DFT results

Formula & Case & Functional & Remark & ¹⁷O C_Q [MHz] & ηQ \\
\hline
non-crystalline InGaZnO4 & O atom (bonded to 2 In, 1 Ga and 1 Zn; to 1 In, 1 Ga and 2 Zn without the defect; 2.35 Å from the defect) at an O vacancy (charge +2; the missing O was bonded to 1 In and 3 Zn; nearest metals Zn at 2.0 Å, In at 2.2 Å, Zn at 2.4 Å, Zn at 2.7 Å and Zn at 3.3 Å) & DFT-r2SCAN & such values missed their lab check; a learned potential made the glass; includes a lasting rearrangement of the glass & 2.65 & 0.71 \\